Compound; Space group; System; Method; Remark; Result
monoclinic FeCo4Ga; C2/m; nitrogen interstitial; r2SCAN; -; "interstitial nitrogen binding energy -1.42 eV; ΔV_rel(N_i) 7.8 Å3; net cell magnetic moment change ΔM for one added N atom -2.06 Bohr magnetons"
trigonal Ir3Si2; P-3m1; nitrogen interstitial; r2SCAN; -; "interstitial nitrogen binding energy -3.26 eV; ΔV_rel(N_i) 8.4 Å3; net cell magnetic moment change ΔM for one added N atom 0.00 Bohr magnetons"
Ti3GaC; Cmcm; interstitial N; r2SCAN; -; "interstitial nitrogen binding energy 1.83 eV; ΔV_rel(N_i) 5.7 Å3; net cell magnetic moment change ΔM for one added N atom 0.00 Bohr magnetons"
orthorhombic MgZr2N3; Pnma; native nitrogen interstitial; r2SCAN; -; "interstitial nitrogen binding energy -2.41 eV; ΔV_rel(N_i) 8.1 Å3; net cell magnetic moment change ΔM for one added N atom 0.00 Bohr magnetons"
cubic Fe9Co7; Pm-3m; nitrogen interstitial; r2SCAN; -; "interstitial nitrogen binding energy -1.32 eV; ΔV_rel(N_i) 9.1 Å3; net cell magnetic moment change ΔM for one added N atom -0.50 Bohr magnetons"
tetragonal Fe4Pt; I4/m; nitrogen interstitial; r2SCAN; -; "interstitial nitrogen binding energy -0.73 eV; ΔV_rel(N_i) 8.7 Å3; net cell magnetic moment change ΔM for one added N atom 0.02 Bohr magnetons"
tetragonal Ta5Ge3; I4/mcm; nitrogen interstitial; PBEsol; -; "interstitial nitrogen binding energy 0.40 eV; ΔV_rel(N_i) 10.4 Å3; net cell magnetic moment change ΔM for one added N atom 0.00 Bohr magnetons"
tetragonal Ti4TaN4; I4/m; native nitrogen interstitial; r2SCAN; -; "interstitial nitrogen binding energy 2.64 eV; ΔV_rel(N_i) 1.9 Å3; net cell magnetic moment change ΔM for one added N atom 0.00 Bohr magnetons"
ZrNbCu; P4/nmm; interstitial N; r2SCAN; -; "interstitial nitrogen binding energy 2.93 eV; ΔV_rel(N_i) 8.0 Å3; net cell magnetic moment change ΔM for one added N atom 0.00 Bohr magnetons"
cubic Ti2C; Fd-3m; nitrogen interstitial; r2SCAN; -; "interstitial nitrogen binding energy 4.32 eV; ΔV_rel(N_i) -1.5 Å3; net cell magnetic moment change ΔM for one added N atom 0.00 Bohr magnetons"
Zr10Si3Sb3; P-62m; interstitial N; r2SCAN; -; "interstitial nitrogen binding energy 4.02 eV; ΔV_rel(N_i) -5.5 Å3; net cell magnetic moment change ΔM for one added N atom 0.00 Bohr magnetons"
orthorhombic Mg2Ag5Sn; Pbam; nitrogen interstitial; r2SCAN; -; "interstitial nitrogen binding energy -1.03 eV; ΔV_rel(N_i) 8.4 Å3; net cell magnetic moment change ΔM for one added N atom 0.00 Bohr magnetons"
tetragonal Mg2Pt6B; P4/mmm; nitrogen interstitial; r2SCAN; -; "interstitial nitrogen binding energy -1.68 eV; ΔV_rel(N_i) 14.4 Å3; net cell magnetic moment change ΔM for one added N atom 0.00 Bohr magnetons"
Ag17In9; Cm; interstitial N; r2SCAN; sensitive to the k-mesh; interstitial nitrogen binding energy -1.65 eV
triclinic ordered Ge0.3125Si0.6875; P1; nitrogen interstitial; r2SCAN; -; "interstitial nitrogen binding energy -0.89 eV; ΔV_rel(N_i) 6.2 Å3; net cell magnetic moment change ΔM for one added N atom 1 Bohr magnetons"
monoclinic Gd2Si2O7; P21/c; nitrogen interstitial; r2SCAN; with one O atom pushed out of its site, with the framework broken; interstitial nitrogen binding energy -4.08 eV
Hg3BeSe4; I-42m; interstitial N; r2SCAN+rVV10; -; "interstitial nitrogen binding energy -2.84 eV; ΔV_rel(N_i) 5.6 Å3; net cell magnetic moment change ΔM for one added N atom 1 Bohr magnetons"
orthorhombic Sc2ZrN3; Immm; native nitrogen interstitial; r2SCAN; -; "interstitial nitrogen binding energy -3.13 eV; ΔV_rel(N_i) 10.0 Å3; net cell magnetic moment change ΔM for one added N atom 0.00 Bohr magnetons"
cubic Co24Pt5; I-43m; nitrogen interstitial; r2SCAN; -; "interstitial nitrogen binding energy -0.79 eV; ΔV_rel(N_i) 6.1 Å3; net cell magnetic moment change ΔM for one added N atom 0.38 Bohr magnetons"
cubic Mo3Zn2N; P4132; native nitrogen interstitial; r2SCAN; -; "interstitial nitrogen binding energy -1.37 eV; ΔV_rel(N_i) 11.4 Å3; net cell magnetic moment change ΔM for one added N atom 0.00 Bohr magnetons"
orthorhombic CaMg4Ga2; Cmmm; nitrogen interstitial; r2SCAN; -; "interstitial nitrogen binding energy 1.30 eV; ΔV_rel(N_i) -0.8 Å3; net cell magnetic moment change ΔM for one added N atom 0.00 Bohr magnetons"
TaRu7; P-6m2; interstitial N; r2SCAN; -; "interstitial nitrogen binding energy -0.31 eV; ΔV_rel(N_i) 7.2 Å3; net cell magnetic moment change ΔM for one added N atom 0.00 Bohr magnetons"
tetragonal Ag2CuSbTe4; I-42m; nitrogen interstitial; r2SCAN+rVV10; -; "interstitial nitrogen binding energy -2.23 eV; ΔV_rel(N_i) -2.9 Å3; net cell magnetic moment change ΔM for one added N atom 0.00 Bohr magnetons"
orthorhombic Cd2ZnSe2S; Cmc21; nitrogen interstitial; r2SCAN+rVV10; -; "interstitial nitrogen binding energy -3.15 eV; ΔV_rel(N_i) 10.4 Å3; net cell magnetic moment change ΔM for one added N atom 1 Bohr magnetons"
tetragonal Fe5GeB2; I4/mcm; nitrogen interstitial; r2SCAN; -; "interstitial nitrogen binding energy -2.04 eV; ΔV_rel(N_i) 7.9 Å3; net cell magnetic moment change ΔM for one added N atom -0.75 Bohr magnetons"
TiV3C; Pnma; interstitial N; r2SCAN; -; "interstitial nitrogen binding energy 3.57 eV; ΔV_rel(N_i) 3.1 Å3; net cell magnetic moment change ΔM for one added N atom 0.00 Bohr magnetons"
trigonal InSnSb; P3m1; nitrogen interstitial; r2SCAN+rVV10; -; "interstitial nitrogen binding energy -0.82 eV; ΔV_rel(N_i) 9.9 Å3; net cell magnetic moment change ΔM for one added N atom 0.00 Bohr magnetons"
orthorhombic Cu5Ge2; Cmcm; nitrogen interstitial; r2SCAN; sensitive to the k-mesh, with the framework broken; interstitial nitrogen binding energy -1.88 eV
triclinic Ta6S; P-1; nitrogen interstitial; r2SCAN; -; "interstitial nitrogen binding energy 2.61 eV; ΔV_rel(N_i) 2.8 Å3; net cell magnetic moment change ΔM for one added N atom 0.00 Bohr magnetons"
monoclinic ordered TiGe0.75Si0.25; P21/m; nitrogen interstitial; r2SCAN; -; "interstitial nitrogen binding energy -0.26 eV; ΔV_rel(N_i) 7.4 Å3; net cell magnetic moment change ΔM for one added N atom 0.00 Bohr magnetons"
Co28Al; I-43m; interstitial N; r2SCAN; -; "interstitial nitrogen binding energy -0.97 eV; ΔV_rel(N_i) 5.5 Å3; net cell magnetic moment change ΔM for one added N atom -0.16 Bohr magnetons"